DFT results

| compound | space group | system | observed | theory | remark | surface energy [J/m2] |
|---|---|---|---|---|---|---|
| Fe2Co2PtNi | Amm2 | (010) surface, 5.5 Å film | - | MACE-MPA-0 (machine-learned potential) | - | 2.22 |
| rock-salt CdSe(001) | - | 11.5 Å film | - | PET-OMat-S (machine-learned potential) | - | 0.21 |
| rock-salt TiN | Fm-3m | (110) surface, 5.9 Å film | - | DFT-PBEsol | - | 3.04 |
| o-HfO$_{2}$(100) | Pca2$_{1}$ | 7.9 Å film | - | rev-vdW-DF2 | doubtful: it includes the strain energy of another functional's geometry | 1.62 |
| LuNi2B2C | I4/mmm | (100) surface, 3.4 Å film | - | DFT-r2SCAN | doubtful: it includes the strain energy of another functional's geometry | 2.40 |
| AlScY$_{2}$O$_{6}$(11-20) | P-6m2 | 5.3 Å film | - | WC | doubtful: it includes the strain energy of another functional's geometry | 1.36 |
| rutile-type ZrO$_{2}$(001) | - | 8.1 Å film | ZrO2 (monoclinic, P21/c): mean surface energy = 3.4 J/m² (surface enthalpy, anhydrous surface, averaged over facets, calorimetry on nanoparticles) | SevenNet-0 (machine-learned potential) | - | 1.69 |
| In$_{3}$P$_{2}$As(100) | I-4m2 | 6.3 Å film | - | PET-OMAD-S (machine-learned potential) | - | 0.67 |
| monoclinic Ga$_{2}$O$_{3}$(100) | - | 6.0 Å film | - | DFT-PBE | doubtful: it includes the strain energy of another functional's geometry | 0.47 |
| Ru2FeSn | Fm-3m | (110) surface, 6.5 Å film | - | DFT-PBEsol | - | 2.05 |
| AgAl5 | C2/m | (100) surface, 21.2 Å film | - | EAM (force field) | - | 0.98 |
| ZnCd$_{2}$S$_{2}$Se(010) | Imm2 | 12.2 Å film | - | PET-OMAD-S (machine-learned potential) | - | 0.43 |